DFT results

## NiCo2Si3, (11-20)-oriented film, film thickness ~8 Å, {110}-oriented with respect to the parent cubic axes, Ir in place of the outermost Co
HSE06 results
computed band gap: 0.00 eV

## HfCu2P2 in P-3m1, (11-20) face, 9.4 Å thick
PBEsol results
computed band gap: 0.00 eV

## Cu4Cd2Si2Te3S5 in Pm
HSE06 results
computed band gap: 1.15 eV

## AlZn3 in R-3m, (11-20) face, 7.0 Å thick
PBEsol results
computed band gap: 0.00 eV